Simulation summary

Compound	Case	Functional	Remark	Result
amorphous Ga-Zn-O with Ga:Zn = 1:2	O atom (bonded to 2 Ga and 2 Zn; 3.15 Å from the defect) at an O vacancy (charge 0; the missing O was bonded to 2 Ga and 1 Zn; nearest metals Zn at 1.5 Å, Ga at 1.9 Å, Ga at 2.4 Å, Zn at 3.2 Å and Zn at 3.4 Å)	HSE06 on r2SCAN geometries	such values missed their lab check; a learned potential made the glass	¹⁷O C_Q 2.40 MHz
amorphous Ga-Zn-O with Ga:Zn = 1:1	O atom (bonded to 1 Ga and 2 Zn; 3.92 Å from the defect) at interstitial H (charge -1; as a hydroxyl; nearest metals Zn at 2.2 Å, Zn at 2.3 Å, Zn at 2.4 Å, Zn at 2.5 Å and Zn at 2.8 Å)	r2SCAN	such values missed their lab check; a learned potential made the glass; metals trap two of the electrons; includes a lasting rearrangement of the glass	¹⁷O C_Q 3.25 MHz; asymmetry parameter of the nuclear quadrupole interaction 0.49
a-In–Ga–Zn–O with cation ratio In:Ga:Zn = 2:1:1	O atom (bonded to 1 In and 2 Ga; 2.57 Å from the defect) at interstitial H (charge -1; as a hydroxyl; nearest metals Ga at 2.2 Å, Zn at 2.3 Å, In at 2.4 Å, In at 3.0 Å and In at 3.0 Å)	HSE06 on r2SCAN geometries	such values missed their lab check; a learned potential made the glass; it may ionize in a larger cell; metals trap two of the electrons, and in HSE06 such forms are almost never as stable as charge +1	¹⁷O C_Q 5.74 MHz
amorphous In-Ga-O with In:Ga = 2:1	O atom (bonded to 2 In and 1 Ga; 3.20 Å from the defect) at an O vacancy holding one H (charge +1; as H on metal; the missing O was bonded to 4 In; nearest metals In at 2.2 Å, In at 2.2 Å, In at 2.4 Å, In at 2.6 Å and In at 3.6 Å)	LAK on r2SCAN geometries	such values missed their lab check; a learned potential made the glass	¹⁷O C_Q 3.55 MHz
amorphous In-Zn oxide (In:Zn = 2:1)	O atom (bonded to 3 In and 1 Zn at 2.03 to 2.48 Å), defect-free, quenched sample 8	LAK on r2SCAN geometries	such values missed their lab check; a learned potential made the glass	¹⁷O C_Q 2.29 MHz
amorphous In-Ga-Zn oxide (In:Ga:Zn = 1:3:2)	O atom (bonded to 2 Ga and 1 Zn at 1.82 to 1.97 Å), defect-free, quenched sample 6	LAK on r2SCAN geometries	such values missed their lab check; a learned potential made the glass	¹⁷O C_Q 5.37 MHz
a-In–Ga–Zn–O with cation ratio In:Ga:Zn = 2:3:1	O atom (bonded to 3 In; 3.11 Å from the defect) at interstitial H (charge -1; as H on metal; nearest metals Zn at 1.7 Å, Zn at 2.0 Å, In at 2.4 Å, In at 2.8 Å and Ga at 3.6 Å)	r2SCAN	such values missed their lab check; a learned potential made the glass; usually not the lowest form at this charge; includes a lasting rearrangement of the glass	¹⁷O C_Q 4.02 MHz; asymmetry parameter of the nuclear quadrupole interaction 0.45
a-In–Ga–Zn–O with cation ratio In:Ga:Zn = 1:2:1	O atom (of a hydroxyl; neighbours Ga at 1.87 Å (which has 4 O), Zn at 2.02 Å (4 O); H at 0.970 Å; 0.97 Å from the defect) at interstitial H (charge +1; as a hydroxyl; nearest metals Ga at 2.5 Å, Zn at 2.5 Å, Zn at 2.6 Å, In at 2.8 Å and Ga at 3.0 Å)	LAK on r2SCAN geometries	such values missed their lab check; a learned potential made the glass; the sign means little, as η is near 1	¹⁷O C_Q -7.25 MHz; asymmetry parameter of the nuclear quadrupole interaction 0.93
Ga<sub>2</sub>O<sub>3</sub> with an amorphous structure	O atom (bonded to 3 Ga; 3.12 Å from the defect) at an O vacancy holding one H (charge +1; as H on metal; the missing O was bonded to 3 Ga; nearest metals Ga at 1.7 Å, Ga at 1.9 Å, Ga at 2.8 Å, Ga at 2.9 Å and Ga at 3.2 Å)	r2SCAN	such values missed their lab check; a learned potential made the glass	¹⁷O C_Q 5.32 MHz; asymmetry parameter of the nuclear quadrupole interaction 0.58
amorphous In-Ga-O with In:Ga = 1:5	O atom (bonded to 1 In and 2 Ga; 3.25 Å from the defect) at interstitial H (charge -1; as H on metal; nearest metals Ga at 1.5 Å, In at 2.3 Å, Ga at 2.3 Å, Ga at 3.5 Å and Ga at 3.5 Å)	r2SCAN	such values missed their lab check; a learned potential made the glass; usually not the lowest form at this charge; includes a lasting rearrangement of the glass	¹⁷O C_Q 6.90 MHz; asymmetry parameter of the nuclear quadrupole interaction 0.40
In<sub>2</sub>O<sub>3</sub> with an amorphous structure	O atom (bonded to 4 In at 2.13 to 2.20 Å), sample 7, generated by quenching, no defect introduced	LAK on r2SCAN geometries	such values missed their lab check; a learned potential made the glass	¹⁷O C_Q -1.10 MHz
amorphous Ga-Zn-O with Ga:Zn = 5:1	O atom (bonded to 3 Ga; 2.85 Å from the defect) at an O vacancy holding one H (charge +1; as H on metal; the missing O was bonded to 3 Ga; nearest metals Ga at 1.7 Å, Ga at 2.7 Å, Ga at 2.8 Å, Ga at 3.1 Å and Ga at 3.4 Å)	r2SCAN	such values missed their lab check; a learned potential made the glass	¹⁷O C_Q 6.44 MHz; asymmetry parameter of the nuclear quadrupole interaction 0.31